Simulation summary

According to r²SCAN ΔSCF, an In atom (with a share of the trapped electrons; neighbours O at 2.05, 2.12, 2.14 and 2.41 Å; nearest metal Zn at 2.90 Å; 1.98 Å from the defect) at an O vacancy (charge 0; the missing O was bonded to 1 In and 3 Zn; nearest metals Zn at 1.7 Å, Zn at 1.8 Å, In at 2.0 Å, Zn at 2.4 Å and In at 3.3 Å) in a-In-Zn-O (cation ratio In:Zn = 1:3) (remark: not checked against measurements; a learned potential made the glass) has an indium 3d core-level binding energy minus its mean value in the film without defects of -0.05 eV.

According to TASK, a Si dangling bond (backed by three Si) near the interface of ZrO2/SiO2 on Si(001) (0.7 Å into the Si from interface 4, the lower (001) face of Si against SiO2) (remark: one site in one model; the same calculation in HSE06 failed its lab check) has an effective Hubbard correlation energy U of the defect at charge 0 of 0.95 eV.

According to rev-vdW-DF2//r²SCAN+rVV10, the reaction O-H* + Hf(NMe2)4 → O-Hf(NMe2)3* + HNMe2 (Hf(NMe2)4 = tetrakis(dimethylamido)hafnium) on disordered RuO2 layer on Ru(0001), with 3.8 OH per nm² (a model of ruthenium's native oxide) (1.57 nm² cell) (remark: not checked against measurements; its electronic state is in doubt; one patch of a glass that a learned potential made) has a ΔE$_{rxn}$ (separated reactants → adsorbed products) of -2.98 eV, an overall energy change of reaction from isolated reactants to isolated products of -2.30 eV and a gaseous product desorption energy of 0.68 eV.

According to r²SCAN+rVV10, (1-ethyl-1,4-cyclohexadiene)(ethylbenzene)ruthenium adsorbed on bare tungsten(110) (lateral cell area: 1.13 nm²) (remark: crowded by its periodic images; the adsorbed molecule has a nearly broken bond) has a nearest-neighbour distance from the molecule's Ru to surface W of 2.51 Å, a nearest-neighbour distance from the molecule's C to surface W of 2.24 Å, a nearest-neighbour distance from the molecule's H to surface W of 1.92 Å, a largest Ru-C bond stretch on adsorption of 66 % and a net Bader charge of the adsorbed molecule of -2.14 e.

According to ωB97M-V//r²SCAN+rVV10, the reaction Sn* + 4 F* + 2 Al(CH3)3(g) → Sn vacancy + SnF2(CH3)2(g) + 2 AlF(CH3)2(g) at a top Sn atom (originally bonded to 5 O and 1 F) on fluorinated rutile SnO2(110), with 9.3 F per nm² (1.29 nm² cell) (remark: r2SCAN+rVV10 missed its lab check on which materials etch; sensitive to the slab's thickness) has an overall reaction energy, normalised to the number of atoms removed of 2.63 eV.

At the B2GP-PLYP-D3(BJ)//ωB97X-D3(BJ) level, the gas-phase dissociative electron attachment e⁻ + RuCpEt(CO)2 → RuEt(CO)2 + Cp⁻ (remark: not checked against measurements) shows a thermodynamic energy threshold E$_{thr}$ at 0 K of 2.30 eV.

According to binary-encounter-Bethe (BEB) theory on Hartree-Fock orbitals with an ωB97M-V threshold, gaseous V(NEtMe)2 (name: bis(ethylmethylamido)vanadium) (remark: not checked against measurements; Hartree-Fock's electronic state may differ from DFT's) has a peak total electron-impact ionisation cross-section of 24.7 Å² and an electron energy at the ionization cross section maximum of 76 eV.

According to r2SCAN, a Zn atom (bonded to 4 O; 2.91 Å from the defect) at interstitial H (charge -1; as a hydroxyl; nearest metals Ga at 2.4 Å, Zn at 2.4 Å, Zn at 2.6 Å, Zn at 2.7 Å and Zn at 2.9 Å) in non-crystalline In–Ga–Zn oxide with [In]:[Ga]:[Zn] = 2:1:2 (remark: such values missed their lab check; a learned potential made the glass; metals trap two of the electrons, and in HSE06 such forms are almost never as stable as charge +1; includes a lasting rearrangement of the glass) has a C_Q(⁶⁷Zn) of -19.4 MHz and an electric field gradient asymmetry parameter of 0.52.

At the transition-state theory on ωB97M-V//r²SCAN+rVV10 level, the reaction EtOH → OEt* + H* (by O-H scission, opening one of the surface's Si-N bonds; EtOH = ethanol) on amorphous Si$_{3}$N$_{4}$ surface with 4.3 NH$_{2}$ nm⁻² and 4.3 NH nm⁻² (surface cell area 1.16 nm², p = 10 Pa) (remark: r2SCAN+rVV10 missed its lab check on sticking probabilities; its edge-sharing tetrahedra may be unusually reactive; one patch of a glass that a learned potential made; the product can fall back, so it assumes a further step that takes 1 s; the slab has a lower form) shows a log10 of the net turnover frequency in s⁻¹ at 150 °C, neglecting competing reactions of -7.0, a log10 of the net turnover frequency in s⁻¹ at 250 °C, neglecting competing reactions of -5.8, a log10 of the net turnover frequency in s⁻¹ at 350 °C, neglecting competing reactions of -5.4 and a log10 of the net turnover frequency in s⁻¹ at 450 °C, neglecting competing reactions of -6.3.

At the PBEsol level, the band of the symmetric Si-H stretch of SiH3 bonded to Ge (one mode per cell) at the reacting site after the step SiH3Cl(g) → SiH3* + Cl* (at neighbouring atoms of two dimers in one row (bare Ge and bare Ge)) on Si(001)-2×1 with adsorbed H on all spectator sites (lateral cell size 2.4 nm²) (remark: the product may have lower forms) shows an average bond length for the stretching mode of 1.499 Å.

According to DD-r²SCAN, a complex of a silicon vacancy and a lithium interstitial defect in alpha-quartz SiO$_{2}$ (minimum-energy configuration at every charge state) (remark: the supercell may bias an open shell's anisotropy; not checked against measurements) has a biaxial strain coefficient of the formation energy ((001) plane, tensile strain positive) in charge state -2, Fermi energy at the valence-band maximum of -90 meV/%, a lowest slope of formation energy vs. tensile strain among defect orientations, uniaxial stress along [100], charge -2, Fermi level at the valence band maximum of -71 meV/% and a strain coefficient of the formation energy (tension positive) for uniaxial loading along [100] with free lateral relaxation, most positive over orientations, charge -2, Fermi level at E$_{V}$ of -12 meV/%.

According to r2SCAN, brittle cleavage along a (111) sheet of Cr solutes occupying Al lattice sites in cubic Al (Fm-3m) (1 Cr per 4 primitive in-plane unit cells (planar density 3.63 × 10¹⁴ cm⁻²), electrically neutral cell, fracture plane between layers initially 2.30 Å apart) has a rigid decohesion energy at an opening of 0.25 Å of 0.167 J m⁻², a rigid decohesion energy at an opening of 0.45 Å of 0.437 J m⁻², a rigid decohesion energy at an opening of 0.5 Å of 0.510 J m⁻², a rigid decohesion energy at an opening of 0.65 Å of 0.725 J m⁻², a rigid decohesion energy at an opening of 0.9 Å of 1.039 J m⁻² and a rigid decohesion energy at an opening of 1.4 Å of 1.470 J m⁻².